First-principles data

| formula | symmetry | functional | result |
|---|---|---|---|
| NbAu₅ | Cmmm | HSE03 | average volume per atom 17.6 A^3/atom |
| Ta₂W₂Nb | C2/m | PET-MAD-S 1.6 (machine-learned potential) | K0 164 GPa |